DFT results

Q: What does DFT-r2SCAN give for vacant O site near the boundary between non-crystalline SiO2 and non-crystalline InGaZnO4 (model 2) (6.6 Å into the amorphous InGaZnO4 from interface 1, total charge +2, reaction: H in the O vacancy + H on a nearby anion → the vacancy + H2) (remark: one path at one site in one model; the end is hardly a minimum; the reactants have a lower arrangement; only H's modes are counted, with one too many at the saddle; not checked against measurements)?
A: The zero-point correction to the forward barrier (with hydrogen) is -0.105 eV, the zero-point correction to the forward barrier (with deuterium) is -0.074 eV, the zero-point correction to the reverse barrier (with hydrogen) is -0.006 eV, the zero-point correction to the reverse barrier (with deuterium) is -0.004 eV, the zero-point correction to the reaction energy (with hydrogen) is -0.099 eV and the zero-point correction to the reaction energy (with deuterium) is -0.070 eV.

Task: estimate the DFT-r2SCAN result for a regular Si-O bond near the interface of orthorhombic Hf0.5Zr0.5O2(100) on amorphous SiO2 (0.6 Å into the amorphous SiO2 from interface 1, total charge 0, reaction: among the atoms of Si-O + H2O, a step that breaks Hf-O, Hf-O and O-H and forms Hf-O and O-H) (remark: one path at one site in one model; a more direct path may be much lower; only H's modes are counted, with one too many at the saddle; not checked against measurements).
Answer: zero-point correction to the forward barrier (with hydrogen) -0.102 eV, zero-point correction to the forward barrier (with deuterium) -0.072 eV, zero-point correction to the reverse barrier (with hydrogen) -0.074 eV, zero-point correction to the reverse barrier (with deuterium) -0.053 eV, zero-point correction to the reaction energy (with hydrogen) -0.028 eV and zero-point correction to the reaction energy (with deuterium) -0.020 eV